DFT results

compound; symmetry; case; functional; remark; result
non-crystalline Sc2O3; -; reaction Sc-O + HF → Sc-F + H-O of one molecule with one Sc-O bond, at one 2.11 Å bond picked for a low product, with the attacked Sc bonded to 6 O, and the leaving O to 4 Sc at angles of 101°, 104° and 113° to the bond, in the product; r2SCAN+rVV10; "a learned potential made the glass; other bonds change too; the molecule falls apart with no barrier; the attacked bond doesn't fully break"; "Bader charge of the attacked Sc 2.11 e; Bader charge of the leaving O -1.40 e; Bader charge of the molecule's F -0.82 e; Bader charge of the transferred H 0.62 e"
sublimation Ga2(C7H16NO2)2(Me)4(s) → Ga2(C7H16NO2)2(Me)4(g) (C7H16NO2 has SMILES COCCNCC(C)(C)[O-]); -; molecular crystal, space group P-1, Z = 2 in the primitive cell, hypothetical structure based on the Al analogue; r2SCAN-D4//rev-vdW-DF2; the same calculation in rev-vdW-DF2 missed its lab check on differences between like compounds; "static sublimation energy (no vibrations) 136.1 kJ/mol; sublimation enthalpy at 298 K (estimated as the static energy minus 2RT) 131.2 kJ/mol; D4 dispersion part of the static sublimation energy 91.3 kJ/mol"
amorphous mixed oxide of indium, gallium and zinc in the atomic proportions 1:4:1; -; "O atom (bonded to 1 In and 2 Ga; 2.63 Å from the defect) at interstitial H (charge -1; as H on metal; nearest metals Ga at 1.7 Å, Zn at 1.8 Å, Ga at 2.8 Å, Ga at 3.0 Å and Ga at 3.1 Å)"; LAK on r2SCAN geometries; "such values missed their lab check; a learned potential made the glass; usually not the lowest form at this charge"; quadrupole coupling C_Q of ¹⁷O 5.75 MHz
pre-reaction complex of the gas-phase protolysis ScCl2I + HI → ScClI2 + HCl; -; multiplicity = 1; PW6B95-D3(BJ)//ωB97X-D3(BJ); not checked against measurements; enthalpy at 298 K relative to the separated reactants -58.0 kJ/mol
non-crystalline Al2SiO5; -; reaction Si-O + HCl → Si-Cl + H-O of one molecule with one Si-O bond, at one 1.6 Å bond picked for a low transition state, with the attacked Si bonded to 4 O, and the leaving O to 1 Si and 1 Al at an angle of 115° to the bond, before the molecule comes; r2SCAN+rVV10; a learned potential made the glass; "Bader charge of the attacked Si 3.24 e; Bader charge of the leaving O -1.62 e"
Si(001) 2x1 (rest of the surface covered with H); -; reaction I* + H* → HI(g) (recombinative desorption) at neighbouring atoms of two dimers in one row (Si-I and Ge-H), cell area 2.36 nm²; HSE06-D3(BJ)//r2SCAN+rVV10; not checked against measurements; reaction energy (to the separated products) 3.10 eV
N2O adsorbed on Ir(111) precovered with 1.9 (Cp) per nm²; -; 1.61 nm² cell; RPBE//rev-vdW-DF2; "the same calculation in rev-vdW-DF2 missed its lab check on clean surfaces; the layer rearranges into a lower form than its reference; the clean surface's cell may differ in width"; change in adsorption energy from the clean surface (positive if weaker) -0.15 eV
Ti on the Al site at the CSL interface between Al-terminated θ-CuAl2(001) and O-terminated α-quartz SiO2(0001); -; 1 solute per 1.08 nm², 3:5 surface unit cell match, twist angle 15°, SiO2 strain 3.5% and -0.4%; DFT-PBEsol; "not checked against measurements; an idealized interface, with no sites tried inside the SiO2; the partner has distorted"; segregation energy from a substitutional site in bulk CuAl2 (negative if bound) (most stable site) -0.21 eV
surface reaction Rh(CH2CHCHCH2)* + O* ⟶ Rh(CH2CHCHCH)* + OH* on the Rh(100) slab; -; -; r2SCAN+rVV10//rev-vdW-DF2; this method puts whole depositions too far uphill; reaction energy (each species adsorbed separately) -0.12 eV
HfO2; Pca21; C on O's site, on the O site with 4 Hf neighbours at a mean 2.18 Å, net spin 0 μB at charge +2 and 1 μB at charge +1, in a metastable form at charge +1; hybrid DFT (HSE06); "it has rearranged away from the named sites; such energies were too low in their lab check"; "vertical emission energy if radiative (electron capture at charge +2) 0.48 eV; vertical photoionization energy (electron release from charge +1) 2.76 eV; vertical emission energy if radiative (hole capture at charge +1) 3.33 eV; vertical photoionization energy (hole release from charge +2) 5.61 eV"
TiTaN2; I41/amd; Au on N's site, an ordered alloy; DFT (r2SCAN); -; "Bader charge of Au -1.05 e; magnetic moment of Au 0 μB; relaxation volume 17.5 Å³; shortest Au-Ti distance 2.38 Å; shortest Au-Ta distance 2.48 Å; shortest Au-N distance 2.91 Å"
gas-phase dissociation TeH(hmds)⁻ → Te(hmds)⁻ + H; -; hmds: bis(trimethylsilyl)amido; ωB97M-V//ωB97X-D3(BJ); not checked against measurements; dissociation energy at 0 K 1.50 eV
amorphous mixed oxide of indium, gallium and zinc in the atomic proportions 3:2:1; -; "O atom (neighbours Zn at 1.89 Å (which has 4 O), In at 2.02 Å (4 O), In at 2.11 Å (5 O); 3.56 Å from the defect) at an O vacancy holding one H (charge +1; as H on metal; the missing O was bonded to 1 In, 2 Ga and 1 Zn; nearest metals Ga at 1.8 Å, In at 2.0 Å, Ga at 2.6 Å, Zn at 3.1 Å and Ga at 3.2 Å)"; HSE06 on r2SCAN geometries; "such values missed their lab check; a learned potential made the glass"; "quadrupole coupling C_Q of ¹⁷O 4.47 MHz; field-gradient asymmetry η 0.73"
amorphous In-Zn oxide (In:Zn = 1:3); -; "O atom (bonded to 2 In and 2 Zn; 3.21 Å from the defect) at an O vacancy holding one H (charge -1; as H on metal; the missing O was bonded to 1 In and 3 Zn; nearest metals Zn at 1.9 Å, Zn at 2.1 Å, Zn at 2.1 Å, In at 2.2 Å and Zn at 3.1 Å)"; DFT (r2SCAN); "not checked against measurements; a learned potential made the glass; it may ionize in a larger cell; metals trap two of the electrons, and in HSE06 such forms are almost never as stable as charge +1; without the cell's charged background, about 0.2 eV higher per unit of positive charge; with the core hole its sign may differ"; "initial-state O 1s binding-energy shift (relative to its element's mean in the defect-free film) -0.13 eV; initial-state O 1s binding-energy shift (relative to the same atom without the defect) 0.01 eV"
orthorhombic tritantalum pentanitride; -; Li_Ta center, Wyckoff 4c, CN = 6 (N), d_avg = 2.08 Å; hybrid DFT (HSE06); this charge state isn't settled; "distance from the Li atom to its nearest neighbour, N (charge +2) 2.00 Å; displacement of the Li atom from the lattice site (charge +2) 0.72 Å; distance from the Li atom to its nearest neighbour, N (charge +1) 2.09 Å; displacement of the Li atom from the lattice site (charge +1) 0.36 Å; distance from the Li atom to its nearest neighbour, N (charge -4) 2.08 Å; displacement of the Li atom from the lattice site (charge -4) 0.04 Å"
w-aluminium nitride; -; Pt_Al center, q = +1, 2 unpaired spins; hybrid DFT (HSE06); its small supercell probably lowers the symmetry; "on-site force constant of Pt (softest direction) 14.2 eV/Å²; on-site force constant of Pt (intermediate direction) 14.3 eV/Å²; on-site force constant of Pt (stiffest direction) 17.3 eV/Å²"
hydrogen-terminated germanium (110) with one Ge-H bond per top-layer atom; -; etch step (*Ge)(*GeH)2Ge(OH) + H2O(g) + NH3(g) → (*Ge)(*GeH)Ge(OH)2 + *GeH2 + NH3(g) (H2O breaking the Ge-Ge chain bond, with NH3 as the proton's relay), cell area 1.36 nm²; r2SCAN+rVV10; -; "zero-point correction to the activation barrier (from the adsorbed state) -0.14 eV; zero-point correction to the transition-state energy (relative to the separated reactants) 0.04 eV; zero-point correction to the co-adsorption energy of both molecules before reaction 0.18 eV; zero-point correction to the reaction energy (from the separated reactants to the separated products) 0.00 eV"
overall reaction W(CH3)6(g) + 12 N2O(g) → W(s) + 6 CO2(g) + 9 H2(g) + 12 N2(g); -; -; optB88-vdW//rev-vdW-DF2; this method missed its lab check, putting depositions too far uphill; "electronic reaction energy -28.74 eV; reaction free energy with each gas at 1 bar (200 °C) -39.38 eV; reaction free energy with each gas at 1 bar (300 °C) -41.18 eV; reaction free energy with each gas at 1 bar (400 °C) -43.02 eV"
pre-reactive complex for gas-phase ligand exchange between PtHF5 and AlH3 to form PtH2F4 and AlH2F; -; triplet state; ωB97X-D3(BJ); a species has a lower, rearranged form; entropy at 298 K and 1 bar relative to the separated reactants -153.0 J/(mol K)
ordered Sc0.125Al0.875N; Cm; Ca_Al center, ordered compound, not a random alloy, Wyckoff site 2a, 4 × N at d_avg = 1.91 Å; hybrid DFT (HSE06); "a further charge may be stable; not checked against measurements"; "highest stable charge 1 e; lowest stable charge -1 e"
low-cristobalite SiO2(101) (single-silanol coverage: 4.9 nm⁻²); -; "band of the C-C stretch of CH3 bonded to C (mixed with the symmetric N-C stretch of CH2 bonded to C and N; rock of CH3 bonded to C; the 2nd highest in wavenumber of 3 such; one mode per cell) at the reacting site after the step O-H* + SiMe3(NEt2) → O-SiMe2(NEt2)* + CH4, 1.6 nm² surface cell"; DFT-PBEsol; "such values missed their lab check in r2SCAN+rVV10; the product may have lower forms"; harmonic wavenumber 1004 cm-1
tantalum(III) nitride; P-6m2; Mg_Ta center, Δμi ≤ 0 and vacancy E_f ≥ 0 as the only bounds on the rich limits, no limits from other compounds; RPBE on r2SCAN geometries; not checked against measurements; "solution energy (Ta-rich, Mg from bulk Mg) 2.22 eV; solution energy (N-rich, Mg from bulk Mg) 0.33 eV"
the reaction Si2H6* → 2 SiH3* on Si-terminated tetragonal WSi2(112) precovered with 14.5 Si per nm²; -; 1.24 nm² cell; rev-vdW-DF2; "the layer rearranges into a lower form than its reference; the search may have missed a lower arrangement of the layer"; "Si-Si distance in the transition state (breaking bond) 2.52 Å; magnitude of the transition state's imaginary frequency (rigid slab) 154 cm-1; net Bader charge on the adsorbate in the transition state 0.04 e; zero-point correction to the forward barrier -0.01 eV"
ceria (cerium(IV) oxide); Fm-3m; Zr_Ce center; DD-RSH-CAM; "less sure for a partly filled d or f shell; r2SCAN misplaces the host's 4f levels"; "transition level above valence band (+3/+2) 1.35 eV; transition level below conduction band (+3/+2) 3.78 eV; transition level above valence band (+2/0) 1.91 eV; transition level below conduction band (+2/0) 3.23 eV"